Calculated properties

Within PBEsol, AgIn (C2/m, monoclinic) (-1.5% equibiaxial strain in (001)) (remark: without LO-TO splitting) is found to have a highest optical phonon frequency at Γ of 162 cm-1.
Within PBE, TiVZn6 (P4/mmm) (remark: without LO-TO splitting) is found to have a highest optical phonon frequency at Γ of 259 cm-1.
Within PBEsol, MgCuPBr (Pmm2) is found to have a mean atomic volume of 22.7 Å^3/atom.
Within LDA, Si3Ge2Sn (P3m1, trigonal) (+1% equibiaxial strain in (0001)) (remark: without LO-TO splitting) is found to have a highest optical phonon frequency at Γ of 471 cm-1.